Computed values

CH3C(CH2)CH3 transfer from adsorbed Ta(CH3C(CH2)CH3)Br4 to the Al-terminated Al3Ta(110) surface to leave adsorbed TaBr4
functional: r2SCAN+rVV10//rev-vdW-DF2
remark: the same calculation in rev-vdW-DF2 missed its lab check
activation barrier from the adsorbed reactant: 0.55 eV

β-Si3N4 [P63/m], C on N's site next to P on Si's site, charge 0, C1 symmetry
functional: r2SCAN
bond length C-P (at the defect): 1.661 Å
net spin moment: 0 μB

the aqueous equilibrium [Au(H2O)4]³⁺ + NH3 ⇌ [Au(NH3)(H2O)3]³⁺ + H2O
functional: ωB97M-V/C-PCM//B3LYP-D4 with no outer waters
remark: the same calculation in ωB97M-V/SMD missed its lab check
log10 of the binding constant at 25 °C: 27.0

hydrogenated amorphous silicon-carbon alloy (a-SiC:H) with 42 at.% H (model composition Si40C44H60), reaction Si-H + HCl → Si-Cl + H2 of one molecule with one Si-H bond, at the bond with the most stable TS found
functional: PBE0-D3(BJ) on r2SCAN+rVV10 geometries
remark: barely checked against measurements; the glass is a bond-switching model; probably about 0.2 eV too low, to judge by coupled cluster on molecules
activation barrier (from the molecule's lowest state beside the bond): 0.71 eV

a shorted capacitor of tetragonal (P4mm) PbTiO3 (001) between Ir(001) electrodes, 17 cation planes thick, ending in PbO, fcc Ir strained to fit the film, abrupt single-domain model
functional: RPBE on r2SCAN+rVV10 geometries
remark: the same calculation in r2SCAN+rVV10 missed its lab check; includes any change in the interface's bonding
change in the electron barrier on polarization switching (pointing away from the electrode minus toward it): -0.17 eV

Mg in place of Al at the 180° domain wall on (10-10) in wurtzite AlN, the zigzag inversion boundary IDB*, charge -1, one defect per 185 Å² of wall, wall moving held flat
functional: PBEsol on r2SCAN+rVV10 geometries
remark: not checked against measurements; uncorrected for its images' field, which can attract the wall
barrier for the wall to step through the defect (easier direction): 5.265 eV
barrier for the wall to step through the defect (harder direction): 5.463 eV
highest overall climb for the wall to pass the defect (easier direction): 5.680 eV
highest overall climb for the wall to pass the defect (harder direction): 5.680 eV

zinc-blende gallium monoarsenide [F-43m, #216], substitutional silicon on the arsenic site, [defect] = 1×10²⁰ cm⁻³, q = -1, ignoring scattering from mobile carriers
functional: r2SCAN + T-matrix and Boltzmann transport
remark: this method missed its lab check on dopants that give free carriers; the defect's scattering is probably a little low
lattice thermal conductivity at 300 K (free paths limited by boundaries to 20 nm): 6.56 W/(m K)
lattice thermal conductivity at 300 K (free paths limited by boundaries to 100 nm): 14.2 W/(m K)
lattice thermal conductivity at 300 K (free paths limited by boundaries to 1000 nm): 26.2 W/(m K)

gas-phase unimolecular decomposition of the AlH3 cation to AlH2 + H⁺
functional: ωB97M-V//ωB97X-D3(BJ)
remark: not checked against measurements
dissociation energy at 0 K: 6.72 eV

Al(NCO)2⁺ + NCO + 2e⁻ channel in electron ionization of gas-phase Al(NCO)3
functional: PBE0-D3(BJ)//ωB97X-D3(BJ)
remark: not checked against measurements
thermochemical threshold energy at 0 K: 12.87 eV

gas-phase reaction MoCl4I⁻ → MoCl4 + I⁻
functional: ωB97M-V//ωB97X-D3(BJ)
remark: not checked against measurements
dissociation energy at 0 K: 1.84 eV

trigonal tellurium, chromium interstitial
functional: r2SCAN+rVV10 with HSE06 band edges
remark: an unsure finite-size correction; a lower state may be missing; spin-orbit coupling matters here, and is left out; less sure for a partly filled d or f shell; this method missed its lab check
transition level above valence band (+1/0): 0.58 eV
transition level below conduction band (+1/0): 0.03 eV

OsAl [Pm-3m, #221], C at a vacancy trap on the Os sublattice, 2 Al and 3 Os around C, counting the energy to form the vacancy, diamond as the C source, removed Os placed in a pure Os reservoir
functional: r2SCAN+rVV10 on rescaled r2SCAN geometries
remark: not checked against measurements
solution energy (without zero-point energy): 2.96 eV

indium gallium zinc oxide [P2/m, #10], fluorine-fluorine pair (F(i)–F(O)), Ga and Zn ordered in rows, charge +2, spin 1, on the O site with 2 Ga and 2 Zn at a mean 1.99 Å, about C1 symmetry, nucleus: In with 6 O at 2.15 to 2.24 Å, 3.08 Å from the atom with the most spin
functional: HSE06
remark: the defect's images may have set the spin's place; the isotropic part lacks core polarization
isotropic ¹¹⁵In hyperfine coupling a: -8.09 MHz
axial ¹¹⁵In hyperfine coupling b (A∥ = a + 2b): -0.32 MHz

α-quartz silicon(IV) oxide, oxygen-hydrogen pair (O(i)–H(i)), charge 0, spin 1/2, about C1 symmetry, nucleus: O with 2 Si at 1.64 to 1.68 Å, 2.08 Å from the atom with the most spin
functional: r2SCAN on HSE06 geometries
quadrupole coupling eQVzz/h of ¹⁷O: 4.27 MHz
net spin on the atom (in its Voronoi cell): 0.259 electrons

amorphous Al2O3 with 7.2 OH per nm², reaction O-H* + MoCl5 → O-MoCl4* + HCl at a full inhibitor layer of acetic acid (bound by AcOH + OH* → C2H3O2* + H2O; 5.4 per nm²), less one molecule per cell,, 1.11 nm² cell
functional: r2SCAN+rVV10
remark: a surface atom is drawn up, over an unknown barrier; one patch of a glass that a learned potential made; the reference layer relaxed to a lower form; the slab has a lower form
Bader charge of the reacting O atom at the transition state: -1.13 e
Bader charge of the reacting H atom at the transition state: 0.50 e
Bader charge of the reacting Mo atom at the transition state: 2.22 e
Bader charge of the reacting Cl atom at the transition state: -0.53 e

gas-phase dissociative ionization e⁻ + SiMe2(NCO) → SiMe(NCO)⁺ + CH3 + 2 e⁻
functional: ωB97M-V//ωB97X-D3(BJ)
remark: not checked against measurements
thermochemical threshold energy at 0 K: 10.60 eV

an isolated pair of neutral Be and As atoms, lowest electronic state found, head-on collision, by centre-of-mass energy
functional: scalar-relativistic LDA
remark: not checked against measurements
distance of closest approach (at 1000 eV): 0.3119 Å
distance of closest approach (at 3000 eV): 0.1878 Å

CH3C adsorbate on Ru(0001)
functional: r2SCAN+rVV10//rev-vdW-DF2
remark: the same calculation in rev-vdW-DF2 missed its lab check
formation energy (against CH4(g) and H2(g)): 0.89 eV

the hcp Ru(0001) / 4 atomic planes of rock-salt HfN(001) / hcp Ru(0001) junction, listed from the bottom up, matched at 5:3:5 surface cells, strained by up to 2.3%, each crystal's close-packed rows turned from the last one's by 14° then 14°
functional: RPBE
remark: the same calculation in r2SCAN missed its lab check; an idealized interface
work of adhesion (between the HfN and the upper Ru): 1.98 J/m²

Mo(100) + 7.6 S/nm² (adsorbed on the bare surface), reaction 1/2 S2(g) → S(surface), cell area 0.79 nm²
functional: r2SCAN+rVV10
remark: this method missed its lab check; r2SCAN+rVV10's magnetism here may be an artefact
mean reaction energy (from zero up to this coverage): -3.92 eV
mean reaction energy (from 5.1 per nm² up to this coverage): -2.64 eV

H at an interstitial site in amorphous In-Ga-Zn oxide (In:Ga:Zn = 1:4:1 at. ratio), independent structural model 8 with 174 atoms
functional: HISS
remark: a learned potential made the glass; not checked against measurements
transition level below conduction band (+1/-1, between each charge's most stable site, counting only the hydride at -1): -0.16 eV
transition level below conduction band (+1/-1, between each charge's most stable site): 0.09 eV

(2×1)-reconstructed Si(100) surface with each dimer atom capped by a single H, band of the scissor of CH2 bonded to C and N (mixed with the antisymmetric deformation of CH3 bonded to C; one mode per cell) at the reacting site after the step Si-H* + Hf(NEtMe)4 → Si-NEtMe* + HfH(NEtMe)3, simulation cell of 1.2 nm²
functional: r2SCAN+rVV10
remark: not checked against measurements; this method's intensities are noisy on Si and Ge, and weak ones by twofold or more; the product may have lower forms
infrared intensity (per cell, field normal to the surface): 0.3 km/mol

clean (111) surface of copper, reaction Hf(NEtMe)4 → C12H31HfN4* + H* (by C-H scission; Hf(NEtMe)4 = tetrakis(ethylmethylamido)hafnium) at a full inhibitor layer of 3-hexyne (bound by hexyne → C6H9* + ½ H2; 2.7 per nm²), less one molecule per cell,, 1.48 nm² surface unit cell, gas-phase pressure of 10 Pa
functional: transition-state theory on rev-vdW-DF2//r2SCAN+rVV10
remark: not checked against measurements; a product has no bond to the surface, and might desorb; the inhibitors move aside, over an unknown barrier; with estimated vibrations
log10 of the reverse rate constant in s⁻¹ (250 °C): 11.6

m-zirconium(IV) oxide, zinc interstitial, minimum-energy geometry along the jump path
functional: r2SCAN
remark: a rival form or path lies close; not checked against measurements
relaxation volume (charge +2, Fermi level at the valence band top): 6.7 Å³
relaxation volume (charge +2, Fermi level at the conduction band bottom): 6.9 Å³